Crystal	Symmetry	Theory	Volume per atom [A^3/atom]
hexagonal As1 S3 Ta3	P6₃/m	r²SCAN	19.9